First-principles data

Compound  Space group  Functional  Result
Hg1 Pb1 S2  C2/m  GGA-PBEsol  bulk modulus B_0 39 GPa
Bi3 La1 Sr3  C2  r2SCAN's bands fitted to HSE06's (with spin-orbit coupling)  band gap used in the calculation (HSE06 with spin-orbit coupling) 0.34 eV
Ge2 Nb3  P4/mbm  r²SCAN  bulk modulus B_0 187 GPa
Ba4 Mn2 O7  Cmce  r²SCAN  magnetic moment per atom 0.00 μB per atom